Computed values

When the reaction BHBr2* → BBr2* + H* on Mo(321) is calculated with rev-vdW-DF2, the B-H bond length in the transition state (breaking bond) is 1.89 Å, the absolute value of the transition-state imaginary frequency, frozen slab is 847 cm-1, the net adsorbate charge at the transition state from Bader analysis is -1.00 e and the zero-point energy correction to the forward activation energy is -0.11 eV.